Simulation summary

We ran RPBE on vacancy-mediated Pt diffusion on the Ag sublattice in Ag (path: the lowest for long-range travel) (remark: a rival form or path lies close; the same calculation in PBEsol missed its lab check) and found that its migration volume (positive if pressure raises the barrier) is 4.3 Å^3, its strain derivative of the migration barrier for biaxial strain in the (111) plane (tensile positive), minimum over orientations is -31 meV/%, its biaxial strain sensitivity of the activation energy for migration, (111) plane, tension positive, signed maximum over orientations is -16 meV/%, its smallest signed change in migration barrier per unit tensile strain over all orientations, uniaxial stress along [100] is -57 meV/% and its upper limit over orientations of the slope of hopping barrier versus tensile strain, uniaxial loading along [100] is 24 meV/%.
We ran rev-vdW-DF2 with HSE06 band edges on the Ru_{i} defect in Si2CN4 (#41) (chemical potentials referenced to the elemental phases) (remark: a lower state may be missing; not checked against measurements) and found that its defect formation energy at mid-gap is 3.41 eV and its thermodynamically stable charge state at EF = E_VBM + Eg/2 is 0.00 e.
When a surface O atom (bonded to Si, and to Sb of the adsorbate; 0.4 Å below the adsorbate-free surface's top heavy atom) beside the adsorbed product of the step O-Sb(OEt)2* + Te(SiMe3)2 → O-Sb(OEt)(Te(SiMe3))* + SiMe3(OEt) (earlier: Sb(OEt)3 binds at O-H and loses OEt as EtOH) on (101) face of alpha-cristobalite SiO2 carrying 4.9 hydroxyls per square nanometre as single silanols (surface concentration Γ = 0.61 nm⁻²) is calculated with HSE06 ΔSCF on r2SCAN+rVV10 geometries (remark: its lab check passed, but had no case like this; the product may have lower forms; less sure, as electrons probably drifted into a level that the hole pulls down), the EB(O 1s) (adsorbate-free surface E_vac = 0, calibrated to one experimental line) is 536.71 eV and the O 1s chemical shift referenced to the substrate's own O 1s line is -1.24 eV.
We ran DFT-r2SCAN on a free-standing (0001) slab, 1.28 nm thick, of WC (#187) (9 atomic planes, W termination on each side, ordered F adsorption on the top surface at 6.8 atoms nm⁻²) (remark: not checked against measurements) and found that its E_ads per F atom (vs. ½ F2, negative = exothermic, ZPE excluded) is -4.05 eV.